We ran optB88-vdW on C7H4BrNS (#4) (at a pressure of 4.5 GPa) and found that its mean electron mass is 1.51 electron masses.
When V2Ca3O8 (#12) is calculated with PBEsol, the mean electron mass is 1.92 electron masses.
We ran GLLB-SC on ZrCaSe3 (#62) and found that its mean electron mass is 0.58 electron masses.
When Pb2BO3Br (#150) is calculated with AM05 (remark: doubtful), the mean electron mass is 0.97 electron masses.
We ran PBEsol on wurtzite LiBr (at a pressure of 3 GPa) and found that its mean electron mass is 0.39 electron masses.
We ran r2SCAN on wolframite TaInO4 (#13) ((001) biaxial strain, ε = +0.5%) and found that its mean electron mass is 1.04 electron masses.
When SrLa2SnO6 (R3) is calculated with HSE06, the mean electron mass is 0.50 electron masses.
When Nb2Os3Sn2 (R3m) is calculated with r2SCAN (remark: doubtful: the gap is so narrow that the bands may be inverted), the mean electron mass is 0.31 electron masses.
We ran r²SCAN+D3(BJ) on Sn3SiS4Se4 (#10) ((100) in-plane biaxial strain of +1.5%, no out-of-plane cell relaxation) and found that its mean electron mass is 0.38 electron masses.
We ran r²SCAN+rVV10+SOC on ZrTeFI (R3m) and found that its mean electron mass is 1.25 electron masses.
When C12H12CrO6 (R3) is calculated with EV93 (remark: doubtful: the result may have an error that comes from the set-up or the analysis), the mean electron mass is 5.66 electron masses.
When BeCd3S2Te2 (#6) is calculated with PBEsol, the mean electron mass is 0.12 electron masses.
We ran PBEsol on SrGeF (#166) and found that its mean electron mass is 0.08 electron masses.
When Pb2Cd3Se4Te (#160) is calculated with HISS+SOC, the mean electron mass is 0.66 electron masses.
We ran HSE06+D3 on Rn (#194) and found that its mean electron mass is 0.37 electron masses.
We ran r²SCAN+rVV10 on CH4N2O (P21212) (at 0.5 GPa) (remark: doubtful) and found that its mean electron mass is 1.79 electron masses.
We ran r2SCAN on Ba2AlGaSn2H2 (P3m1) (+1.5% uniaxial strain along [0001]) and found that its mean electron mass is 0.07 electron masses.
When 3R-Lu2CCl2 (at a pressure of 3 GPa) is calculated with HSE06+D3, the mean electron mass is 0.51 electron masses.
When Sn2YLaSb2O12 (#157) ((0001) biaxial strain, ε = +0.75%) is calculated with r2SCAN, the mean electron mass is 0.53 electron masses.
When Cs2InCl5 (P4/mmm) (+0.5% uniaxial strain along [100]) is calculated with HSE06, the mean electron mass is 0.62 electron masses.
We ran r²SCAN+D3(BJ) on Ga7InSe7S (#156) (at a pressure of 4.5 GPa) and found that its mean electron mass is 0.35 electron masses.
We ran TASK on γ-N (at a pressure of 4 GPa) and found that its mean electron mass is 1.39 electron masses.
We ran BEEF-vdW on Zn2BeMgSe4 (#121) and found that its mean electron mass is 0.15 electron masses.
We ran GAM on Mg3Cd3S4Se2 (P3m1) (+3% biaxial strain in the (0001) plane, other dimensions held) and found that its mean electron mass is 0.19 electron masses.
When SnGeSTe (#6) (+3% strain applied along the [010] axis) is calculated with TM, the mean electron mass is 0.24 electron masses.
We ran GLLB-SC on spinel CdAl2O4 (Fd-3m) (at 4 GPa) and found that its mean electron mass is 0.38 electron masses.
We ran r2SCAN on HfBa2Se4 (#139) (remark: doubtful) and found that its mean electron mass is 0.24 electron masses.
When Cd3MnMg4S4Te4 (#8) (+4.5% [010] uniaxial strain, lateral dimensions fixed) is calculated with r2SCAN (remark: doubtful: the result may have an error that comes from the set-up or the analysis), the mean electron mass is 0.19 electron masses.
When MoCs3O3Br3 (#146) is calculated with PBEsol (remark: doubtful), the mean electron mass is 4.06 electron masses.
When C8O4S2 (#58) (constrained to the C8O4Se2 lattice) is calculated with PBEsol (remark: doubtful), the mean electron mass is 3.09 electron masses.
When SbSe2 (C2/m) (-2% biaxial strain in the (001) plane) is calculated with r²SCAN+D3(BJ), the mean electron mass is 0.28 electron masses.
When AgScOSe (#129) is calculated with PBEsol+SOC, the mean electron mass is 0.22 electron masses.